Within DFT (r2SCAN), tetragonal Ni7GaAs2 (I4/mmm, tetragonal) is found to have a mean density of states in a window of roughly ±0.2 eV centred on EF of 0.438 states/eV per atom. Within hybrid DFT (HSE06), rhombohedral Nb3VCrN5 (R3m, rhombohedral) is found to have a mean density of states in a window of roughly ±0.2 eV centred on EF of 0.190 states/eV per atom, a spin polarisation near the Fermi level of -38.97 % and a maximum local spin moment of 2.591 μ_B. Within SevenNet-l3i5 (machine-learned potential), rhombohedral HfTaCSi (R3m, rhombohedral) is found to have a ΔEf of -0.70 eV per atom. Within DFT (r2SCAN), Mg2ZrSnO6 (R3) (remark: doubtful) is found to have a harmonic mean of the directional hole effective masses of 2.857 m_0.